[DFT-HSE06] diamond cubic Si in Fd-3m, Au on Si's site next to interstitial Mn, net spin 3 μB at charge +1 and 4 μB at charge 0 (remark: may be a broken-symmetry spin state): mass-weighted displacement ΔQ between the charge states (+1/0) = 1.48 amu^½ Å, largest displacement of an atom between the charge states (+1/0) = 0.08 Å
[DD-r2SCAN] monoclinic HfO2 in P21/c, Ta on Hf's site next to interstitial H, net spin 1 μB at charge +1 and 0 μB at charge 0, in a metastable form at charge +1 (remark: one charge is never the lowest (negative U)): mass-weighted displacement ΔQ between the charge states (+1/0) = 5.07 amu^½ Å, largest displacement of an atom between the charge states (+1/0) = 1.05 Å
[DFT-HSE06] O-site N near the a-SiO2/a-InGaZnO4 interface, at a depth of 2.5 Å in amorphous InGaZnO4 from interface 1, with 1 Ga, 1 In and 1 Zn nearest neighbors (remark: one site in one model; the glass itself may hold the carrier; includes a wider rearrangement of the stack; not converged with the cell's size; an unsure charge correction; its depth differs with its charge; this method missed its lab check; includes rebonding): mass-weighted displacement ΔQ between the charge states (+5/+2) = 43.4 amu^½ Å
[DFT-r2SCAN] wurtzite aluminium nitride, aluminum-site platinum (Pt_{Al}), total magnetic moment 1 μB for q = +2 and 2 μB for q = +1: mass-weighted displacement ΔQ between the charge states (+2/+1) = 1.35 amu^½ Å, largest displacement of an atom between the charge states (+2/+1) = 0.11 Å
[DFT-r2SCAN] wurtzite gallium mononitride, gallium-site indium neighboring a vacancy on the gallium sublattice (In_{Ga}–V_{Ga}), total magnetic moment 2 μB for q = -1 and 1 μB for q = -2, metastable configuration at q = -2: mass-weighted displacement ΔQ between the charge states (-1/-2) = 1.38 amu^½ Å, largest displacement of an atom between the charge states (-1/-2) = 0.08 Å
[DFT-r2SCAN] 4H-carborundum in P6_3mc, carbon-site nitrogen neighboring a vacancy on the carbon sublattice (N_{C}–V_{C}), hk configuration on C sites, total magnetic moment 1 μ_B for q = +2 and 0 μ_B for q = +1 (remark: the pair isn't bound at some charges): mass-weighted displacement ΔQ between the charge states (+2/+1) = 3.16 amu^½ Å, largest displacement of an atom between the charge states (+2/+1) = 0.29 Å
[DD-r2SCAN] rock salt magnesium monoxide, magnesium-site rhenium (Re_{Mg}), total magnetic moment 3 μB for q = +2 and 2 μB for q = +1: mass-weighted displacement ΔQ between the charge states (+2/+1) = 1.08 amu^½ Å, largest displacement of an atom between the charge states (+2/+1) = 0.10 Å
[HISS] α-quartz silicon(IV) oxide in P3_221, interstitial boron atom (B_{i}), total magnetic moment 0 μB for q = +1 and 1 μB for q = 0, metastable configuration at q = 0 (remark: one charge is never the lowest (negative U)): mass-weighted displacement ΔQ between the charge states (+1/0) = 5.36 amu^½ Å, largest displacement of an atom between the charge states (+1/0) = 0.41 Å
[DD-r2SCAN] HfZrO4 (hafnium zirconate) in Pc, hafnium-site silver (Ag_{Hf}), total magnetic moment 1 μB for q = -2 and 0 μB for q = -3: mass-weighted displacement ΔQ between the charge states (-2/-3) = 2.03 amu^½ Å, largest displacement of an atom between the charge states (-2/-3) = 0.17 Å
[DFT-HSE06] A-lanthanum sesquioxide, oxygen self-interstitial (O_{i}), total magnetic moment 0 μB for q = +2 and 1 μB for q = +1, metastable configuration at q = +1 (remark: one charge is never the lowest (negative U)): mass-weighted displacement ΔQ between the charge states (+2/+1) = 5.19 amu^½ Å, largest displacement of an atom between the charge states (+2/+1) = 0.53 Å
[HISS] CuAu-type InGaAs2, gallium-site chromium (Cr_{Ga}), total magnetic moment 3 μB for q = 0 and 4 μB for q = -1: mass-weighted displacement ΔQ between the charge states (0/-1) = 2.72 amu^½ Å, largest displacement of an atom between the charge states (0/-1) = 0.12 Å
[DFT-HSE06] alpha-aluminum(III) oxide in R-3c, aluminum-site magnesium (Mg_{Al}), total magnetic moment 2 μB for q = +1 and 1 μB for q = 0: mass-weighted displacement ΔQ between the charge states (+1/0) = 1.83 amu^½ Å, largest displacement of an atom between the charge states (+1/0) = 0.23 Å